Computed values

ZrTiSi2 (space group P21/m), (010) surface, 3.7 Å film
functional: revPBE
electronic density of states near the Fermi level (within about 0.2 eV): 0.697 states/eV per atom

N2SnZn (space group No. 187), (11-20) surface plane, 7.3 Å film
functional: GGA-PBEsol
electronic density of states near the Fermi level (within about 0.2 eV): 0.253 states/eV per atom